DFT results

formula  case  theory  DOS within ~0.4 eV of E_F [states/eV per atom]  net spin magnetisation per cell [μB]  maximum spin magnetic moment on a single atom [μB]  max. abs. orbital moment on a single atom [μB]
B2 NiMn  W-for-Mn substitution (WMn), 12.5% W doping  r²SCAN+SOC  0.687  34.03  3.895  0.103